Simulation summary

aqueous reaction of H₃PO₄ with Ti(OH)₃-NHTi(OH)₃ (a model cluster for the oxidised surface of titanium nitride) that breaks the Ti–N bond, 1 M etchant, 3 more waters treated explicitly, bond from the metal to the incoming group forms first; ωB97M-V/SMD//B3LYP-D4 (remark: this method missed its lab check; no saddle was found, so a constrained structure stands in for it; includes the metal's uptake of water; the metal may hold too few waters; forms with a further bridge, which can be much lower, were left out); G(TS2) − G(separated reactants) for Ti–N bond breaking with H transfer at 25 °C -34.3 kJ mol⁻¹
MoO₂I–MoSi₂(110) adsorption system (tetragonal substrate, molybdenum/silicon surface termination); rev-vdW-DF2; shortest adsorbate-to-substrate Mo–Si bond distance 2.39 angstrom; minimum Mo(ads)-Mo(surf) bond distance 2.93 angstrom; shortest adsorbate-to-substrate I–Mo bond distance 3.00 angstrom; shortest adsorbate-to-substrate O–Mo bond distance 2.08 angstrom; Mo–I bond distance in the adsorbate 2.88 angstrom; maximum Mo–O bond distance in the adsorbate 1.86 angstrom
rearranged form of bare C54-TiSi2(001), after adsorbing 0.6 N per nm², removal of one surface atom as Ti(g), 1.57 nm² cell; r²SCAN+rVV10 (remark: not checked against measurements; a rebuilt layer, which a real surface needn't reach; an upper bound); E_removal (easiest site found, any ligands from the surface) 6.75 eV
an O vacancy near the interface of Hf0.5Zr0.5O2/SiO2 on Si(001), 0.6 Å into the amorphous SiO2 from interface 2, the first interface of SiO2 with Hf0.5Zr0.5O2, at a site bonded to 2 Si; HSE06 (remark: one site in one model; one charge is only metastable; not converged with the cell's size; this method missed its lab check); (+2/0) charge transition level above the Si VBM -0.36 eV; energy from the +2/0 defect level up to the conduction band minimum of silicon 1.48 eV; (+2/0) charge transition level above the a-SiO₂ VBM 3.16 eV; energy from the +2/0 transition level up to the amorphous SiO₂ CBM 4.31 eV; (+2/0) charge transition level above the a-Hf₀.₅Zr₀.₅O₂ VBM 2.75 eV; energy from the +2/0 transition level up to the amorphous Hf₀.₅Zr₀.₅O₂ CBM 2.56 eV